Computed values

Q: What does PBEsol give for pyrite-type RuS2 [No. 205]?
A: The lowest optical phonon frequency at Γ (imaginary shown as negative) is 179.1 cm^-1.

Q: What does r²SCAN give for Sc2InGaN4 [No. 5]?
A: The calculated band-gap energy is 1.69 eV.

Task: estimate the SevenNet-l3i5 (machine-learned potential) result for RuTaCN [No. 186].
Answer: lowest optical phonon frequency at Γ (imaginary shown as negative) -52.67 cm^-1

Task: estimate the PET-MAD-S 1.6 (machine-learned potential) result for MgHg7S6Se2 [P3m1].
Answer: lowest optical phonon frequency at Γ (imaginary shown as negative) 13.05 cm^-1

Task: estimate the r²SCAN result for In2Ga3Sb3N8 [No. 6].
Answer: calculated band-gap energy 0.23 eV

Q: What does PET-MAD-S 1.6 (machine-learned potential) give for inverse perovskite Sc3AlC (with the lattice vectors of Sc3GaC) (remark: without LO-TO splitting)?
A: The highest phonon wavenumber at q = 0 (without LO–TO splitting) is 519 cm^-1.

In the lab, NbN (δ, cubic, Fm-3m) shows a band gap of 0 eV (a metal, no gap).
Q: What does RPBE give for WC-type NbN [P-6m2]?
A: The calculated band-gap energy is 0.00 eV.

Q: What does revTPSS give for a 2D sheet of Re3Te2Se2Br (+0.5% equibiaxial in-plane strain)?
A: The E_vac − E_CBM is 5.05 eV.